Calculated properties

formula	case	theory	remark	result
low-density non-crystalline InGaZnO4 (mass density 5.53 g/cm³)	O atom (bonded to 1 In, 1 Ga and 1 Zn at 1.85 to 2.14 Å), quenched structure 3, no defects	LAK on r2SCAN geometries	such values missed their lab check; a learned potential made the glass	quadrupole coupling C_Q of ¹⁷O 4.90 MHz
(101)-oriented α-cristobalite SiO2 with a single-silanol surface concentration of 4.9 × 10¹⁴ cm⁻²	C atom (bonded to H, 2 C and Y; one of 15 alike) of intact adsorbed YCp3, surface coverage 0.61 nm⁻²	r2SCAN ΔSCF on r2SCAN+rVV10 geometries	its lab check passed, but had no case like this	core-level C 1s binding energy (from the vacuum level of the adsorbate-free surface, calibrated to one measured line) 289.11 eV